Hf2Mo2C3 (space group C2/m) by r2SCAN+rVV10 -> volume 12.6 Å³ per atom
AgInBi (space group F-43m), (110) surface, 12.0 Å film by HSE03 -> work function 4.24 eV
AlTi₃C (space group #166) by PBEsol -> calculated band gap 0.00 eV
TaScCa₂O₆ (space group #225) by HLE16 -> mean electron effective mass 0.69 electron masses